DFT results

We ran scalar-relativistic MP2 on the S + Bi system (two neutral atoms in free space) (lowest electronic state found, relative to the separate atoms) (remark: not checked against measurements; lacks spin-orbit coupling, which matters here) and found that its interaction energy at a separation of 1 Å is 165.0 eV, its interaction energy at a separation of 1.1 Å is 109.5 eV, its interaction energy at a separation of 1.2 Å is 73.28 eV, its interaction energy at a separation of 1.3 Å is 48.70 eV, its interaction energy at a separation of 1.4 Å is 31.65 eV and its interaction energy at a separation of 1.5 Å is 19.76 eV.
When an isolated pair of neutral Xe and Ir atoms (lowest electronic state found, relative to the separate atoms) is calculated with scalar-relativistic LDA (remark: not checked against measurements; lacks spin-orbit coupling, which matters here), the interaction energy at a separation of 2 Å is 1.771 eV, the interaction energy at a separation of 2.2 Å is -0.434 eV, the interaction energy at a separation of 2.4 Å is -0.919 eV, the interaction energy at a separation of 2.6 Å is -0.725 eV and the interaction energy at a separation of 2.8 Å is -0.547 eV.
We ran scalar-relativistic CCSD(T) on the Co + Re system (two neutral atoms in free space) (lowest electronic state found, relative to the separate atoms) (remark: not checked against measurements; lacks spin-orbit coupling, which matters here) and found that its interaction energy at a separation of 1.8 Å is 1.728 eV.
When the As + Ta system (two neutral atoms in free space) (lowest electronic state found, relative to the separate atoms) is calculated with scalar-relativistic PBE0 (remark: not checked against measurements), the interaction energy at a separation of 0.35 Å is 8308.4 eV, the interaction energy at a separation of 0.4 Å is 5630.8 eV, the interaction energy at a separation of 0.45 Å is 3954.2 eV, the interaction energy at a separation of 0.5 Å is 2844.2 eV, the interaction energy at a separation of 0.6 Å is 1502.0 eV and the interaction energy at a separation of 0.7 Å is 824.2 eV.